First-principles data

Compound	Space group	Functional	Remark	Result
Na2SnGeI3Br3	R3	r²SCAN+rVV10	without LO-TO splitting	highest zone-center phonon 168 cm⁻¹
AlGaCuF7	P-1	r²SCAN+D4	-	calculated band gap 2.05 eV
TaWRe2	Fm-3m	r2SCAN	-	volume 15.7 Å³ per atom
Co4Si3O12	I-42d	r2SCAN	-	density 4.84 g/cm³; energy above competing phases 145 meV/atom; cohesive energy 5.51 eV/atom